First-principles data

Ge1 Hf1 O8 Ti2 in Cmmm, no. 65 by LDA → formation energy from the elements -3.11 eV per atom